DFT results

Ga2Mg3Bi3 in Fmmm by AM05 (remark: doubtful: it includes the strain energy of another functional's geometry) => E_mix (ref. GaBi3 and GaMg3, both Pm-3m) -64.44 meV/atom